Computed values

* ordered MnSi0.5Ge0.5(100) surface in P21, No. 4, 13.7 Å film: GGA-PBEsol DOS within ~0.2 eV of E_F 0.631 states/eV per atom, spin polarization ratio near the Fermi energy -31.32 %, maximum local spin moment 2.701 μ_B
* ordered ZnSe0.75Te0.25 in P3m1, No. 156: r²SCAN+D3(BJ) (remark: doubtful: it includes the strain energy of another functional's geometry) formation enthalpy -0.73 eV/atom
* CrMoN2 in P-3m1, No. 164: GGA-PBEsol a-axis length 2.764 angstrom, c 5.348 angstrom, crystal density 8.260 g/cm^3, average nearest-neighbour interatomic distance 2.051 angstrom, average bond length from Mo to its 6 closest atoms 2.147 angstrom
* ordered PtGe0.5Si0.5(010) surface in Pmc21, No. 26, 12.0 Å film: GGA-PBEsol electron work function 4.71 eV
* NaHFCl in R3m, (11-20) surface, 4.1 Å film: PW91 electron affinity χ 1.73 eV
* ZrTi2N3(001) surface in Immm, No. 71, 18.4 Å film: PET-OMAD-S (machine-learned potential) surface formation energy 3.21 J m⁻²
* Mg2AlInP2O10 in P21, No. 4, neutral interstitial lithium atom (Li_{i}), 32-atom cell, from the pure elements: SevenNet-0 (machine-learned potential) defect formation energy -1.33 eV
* ScCuSi in P-62m, No. 189: GGA-PBE formation enthalpy -0.67 eV/atom
* Al4Sb2AsP in P-42m, No. 111: GGA-PBEsol average electron effective mass 0.16 m0
* LaAlO3 in Imma, No. 74, calcium dopant on a lanthanum site (Ca_{La}), 25% Ca: LAK (remark: doubtful) total spin moment per cell 0.005 μ_B, maximum local spin moment 0.001 μ_B
* ordered Na1.5Li1.5Bi in P-6m2, No. 187, selenium dopant on a bismuth site (Se_{Bi}) (next to 2 Li and 9 Na), 1 in 6: PET-OMat-S+D3(BJ) (machine-learned potential) substitution energy -1.77 eV
* BaCaZr2O6 in Imm2, No. 44: GGA-PBEsol calculated E_g (direct) 3.709 eV
* MnCoNi6 in P4/mmm, No. 123, neutral missing nickel atom (V_{Ni}) (next to 4 Co and 8 Ni), 32-atom cell, from the pure elements: MACE-MPA-0 (machine-learned potential) defect formation energy 1.82 eV
* Cs2TiBrICl4 in I4mm, (100) surface, 11.1 Å film: PET-OMat-S (machine-learned potential) surface formation energy 0.06 J m⁻²
* cubic ScN(001) surface, 11.3 Å film: LDA surface formation energy 1.50 J m⁻²
* TiTaNb2N4 in P3m1, Sb substituting for Ta, 1 in 4: r²SCAN DOS within ~0.4 eV of E_F 0.304 states/eV per atom